Calculated properties

We ran GFN1-xTB (tight binding) on a neutral Mo-on-Se antisite in NbMoS2Se2 [P-6m2] (24-atom cell) (remark: doubtful: it relaxed to a cell whose proportions differ from the given one's by over 8%) and found that its electronic density of states near the Fermi level (within about 0.4 eV) is 0.651 states/eV per atom.
We ran PBE on a PtNiSi$_{2}$(010) slab [Pmc2$_{1}$] (17.6 Å film) and found that its specific surface energy is 1.96 J m⁻².
We ran PBEsol on a CoAgCu$_{3}$(010) slab [Imm2] (3.6 Å film) and found that its specific surface energy is 1.73 J m⁻².
When a free-standing 2D crystal of MoSeTe [P6$_{3}$mc] (4 layers) is calculated with vdW-DF-C09 (remark: doubtful), the vacuum work function is 3.48 eV.